Simulation summary

With vdW-DF-C09, we obtain for orthorhombic MgPd₃ [Cmmm] (-3.6% uniaxial strain along [001], other dimensions held) (remark: doubtful: the average over energy may be far from the value at the Fermi level itself, and can even change the other way) a mean density of states in a window of roughly ±0.2 eV centred on E_F of 0.659 states/eV per atom and a Fermi velocity averaged over the Fermi surface of 4.279 10⁵ m/s.
Calculations on monoclinic Ti₂Nb₅ [C2/m] with GGA-PBE yield a mean density of states in a window of roughly ±0.2 eV centred on E_F of 1.575 states/eV per atom.